Computed values

With detailed balance with unit sticking on optB88-vdW//rev-vdW-DF2, we obtain for SiClF$_{3}$(ads) on Si-terminated MoSi$_{2}$(112), tetragonal phase (remark: the same calculation in rev-vdW-DF2 missed its lab check on binding energies) a log10 k$_{des}$(200 °C) in s⁻¹ of 12.4, a log10 k$_{des}$(300 °C) in s⁻¹ of 12.8 and a log10 k$_{des}$(400 °C) in s⁻¹ of 13.1.
Calculations on NO(ads) on Mo(110) with detailed balance with unit sticking on optB88-vdW//rev-vdW-DF2 (remark: the same calculation in rev-vdW-DF2 missed its lab check on binding energies) yield a log10 k$_{des}$(200 °C) in s⁻¹ of -23.2, a log10 k$_{des}$(300 °C) in s⁻¹ of -16.2 and a log10 k$_{des}$(400 °C) in s⁻¹ of -11.4.
With detailed balance with unit sticking on rev-vdW-DF2, we obtain for SiBr$_{3}$N(CH$_{3}$)$_{2}$* on Si-terminated TiSi$_{2}$(021) (C49 phase, cell with a < c < b) (remark: this method missed its lab check on binding energies) a log10 k$_{des}$(200 °C) in s⁻¹ of 11.1, a log10 k$_{des}$(300 °C) in s⁻¹ of 12.3 and a log10 k$_{des}$(400 °C) in s⁻¹ of 13.1.
With detailed balance with unit sticking on optB88-vdW//rev-vdW-DF2, we obtain for cyclo[C(CCH2)CHCHCHCH] adsorbed on Al/Ir-terminated IrAl(110) (remark: the same calculation in rev-vdW-DF2 missed its lab check on binding energies) a log10 k$_{des}$(200 °C) in s⁻¹ of -8.6, a log10 k$_{des}$(300 °C) in s⁻¹ of -3.6 and a log10 k$_{des}$(400 °C) in s⁻¹ of -0.2.
With detailed balance with unit sticking on rev-vdW-DF2, we obtain for HCHO adsorbed on Ni-terminated δ-Ni$_{2}$Si(100) (axes b < a < c) (remark: this method missed its lab check on binding energies) a log10 k$_{des}$(200 °C) in s⁻¹ of 6.2, a log10 k$_{des}$(300 °C) in s⁻¹ of 8.0 and a log10 k$_{des}$(400 °C) in s⁻¹ of 9.2.
Calculations on CH3CH2CHCH2 adsorbed on Rh(111) with detailed balance with unit sticking on optB88-vdW//rev-vdW-DF2 (remark: the same calculation in rev-vdW-DF2 missed its lab check on binding energies) yield a log10 k$_{des}$(200 °C) in s⁻¹ of 3.7, a log10 k$_{des}$(300 °C) in s⁻¹ of 6.1 and a log10 k$_{des}$(400 °C) in s⁻¹ of 7.7.
With detailed balance with unit sticking on optB88-vdW//rev-vdW-DF2, we obtain for atomic I adsorbed on Ni/Si-terminated NiSi(010) (axes b < a < c) (remark: the same calculation in rev-vdW-DF2 missed its lab check on binding energies) a log10 k$_{des}$(200 °C) in s⁻¹ of -14.0, a log10 k$_{des}$(300 °C) in s⁻¹ of -9.2 and a log10 k$_{des}$(400 °C) in s⁻¹ of -5.8.
Calculations on CF$_{2}$O(ads) on Ir(211) with detailed balance with unit sticking on RPBE//rev-vdW-DF2 (remark: the same calculation in rev-vdW-DF2 missed its lab check on binding energies) yield a log10 k$_{des}$(200 °C) in s⁻¹ of 12.7, a log10 k$_{des}$(300 °C) in s⁻¹ of 13.4 and a log10 k$_{des}$(400 °C) in s⁻¹ of 13.9.